DFT results

Task: estimate the r2SCAN result for V4AlC3 MAX phase.
Answer: cell volume per atom 10 A^3/atom

Task: estimate the PBE result for HfTaGa6 (Fm-3m) (no spin).
Answer: cell volume per atom 17 A^3/atom

Task: estimate the r2SCAN result for Ni3GeP2 (Cc).
Answer: cell volume per atom 13 A^3/atom

Task: estimate the r2SCAN+U result for CoRuF6 (R-3).
Answer: Li intercalation capacity 95 mAh/g and average lithium insertion voltage 3.51 V

Q: What does PBE give for rutile-type RuO2?
A: The D_calc is 6.93 g/cm³, the formation energy with respect to competing phases is -422 meV atom⁻¹, the energy of cohesion is 5.36 eV atom⁻¹ and the DOS at the Fermi level is 0.59 per eV per atom.
Experiment gives it a density of 7.2 g/cm³ (rutile, directly measured density) and a cohesive energy of 5.02 eV per atom (heats of formation).

Q: What does PBE give for Li4CuB4 (P-3m1)?
A: The modulus of rigidity is 30 GPa and the modulus of elasticity in tension is 73 GPa.

Task: estimate the r2SCAN+rVV10 result for KVAs (P4/nmm).
Answer: D_calc 3.72 g/cm³, formation energy with respect to competing phases 61 meV atom⁻¹, energy of cohesion 3.48 eV atom⁻¹ and DOS at the Fermi level 0.29 per eV per atom

Q: What does PBEsol+DMFT at 600 K, paramagnetic give for NaMnTiI6 (P312) (double counting: following, kelvin: 600)?
A: The PM-phase electronic gap within DMFT is 0.5 eV, the largest long-lived local moment along one axis in paramagnetic DMFT is 4.8 μB and the maximum DMFT instantaneous local moment √⟨m_z²⟩ is 4.86 μB.

Q: What does r2SCANh give for SrLa2F8 (P4/mmm)?
A: The calculated E_gap is 8.6 eV.

Q: What does r2SCAN give for BaGeF4 (P4/nmm)?
A: The net magnetic moment μ is 0.0 μ_B/atom.

Q: What does r2SCAN give for HfRhSi (Pnma)?
A: The cell volume per atom is 16 A^3/atom.

Q: What does r2SCAN give for Nb3Si (Cmmm)?
A: The D_calc is 7.53 g/cm³, the formation energy with respect to competing phases is 272 meV atom⁻¹, the energy of cohesion is 6.21 eV atom⁻¹ and the DOS at the Fermi level is 0.73 per eV per atom.
When Nb3Si (Ni3P type) is measured, the density is 7.3 g/cm³.

Task: estimate the r2SCAN+U result for Ag2MnPdF6 (P4/mmm).
Answer: largest atom-resolved magnetic moment 4.11 μB, saturation magnetization 0.00 T and energy by which FM order is favored over the best competing order -148 meV per magnetic atom

Task: estimate the r2SCAN result for SrV2O6 (Cc) (nonmagnetic calculation).
Answer: calculated E_gap 2.7 eV

Q: What does PBE give for L21 Pd2ZrAl?
A: The D_calc is 8.15 g/cm³, the formation energy with respect to competing phases is 5 meV atom⁻¹, the energy of cohesion is 5.07 eV atom⁻¹ and the DOS at the Fermi level is 0.70 per eV per atom.

Task: estimate the r2SCAN+rVV10 result for LiMnSb (F-43m).
Answer: D_calc 4.60 g/cm³ and energy of cohesion 3.06 eV atom⁻¹

Task: estimate the r2SCAN+rVV10 result for C3N4 (R3m).
Answer: cell volume per atom 10 A^3/atom

Task: estimate the r2SCAN+rVV10 result for CsNp2Se6 (C2/m).
Answer: D_calc 6.46 g/cm³, formation energy with respect to competing phases -29 meV atom⁻¹, energy of cohesion 4.38 eV atom⁻¹ and DOS at the Fermi level 0.35 per eV per atom

Q: What does r2SCAN give for Pd6HgZn (P4/mmm)?
A: The incompressibility is 161 GPa.

Task: estimate the the RPA on the volume (on PBEsol's orbitals) result for Li2BaTe2 (I4/mmm).
Answer: RPA equilibrium volume 27.98 A^3/atom

Q: What does r2SCAN+rVV10 give for NiPoI6 (R3)?
A: The largest atom-resolved magnetic moment is 1.44 μB, the saturation magnetization is 0.00 T and the energy by which FM order is favored over the best competing order is -1 meV per magnetic atom.

Q: What does r2SCAN+U give for Fe7O10 (C2/m)?
A: The D_calc is 4.84 g/cm³.

Q: What does r2SCAN+rVV10 give for Ba2CaAs2 (P3m1)?
A: The D_calc is 4.30 g/cm³ and the energy of cohesion is 3.86 eV atom⁻¹.

Task: estimate the r2SCAN+U fit to orders, mean field result for NiCoFe4O8 (C2/m) (transition: Curie).
Answer: mean-field Curie temperature from energy mapping 955 K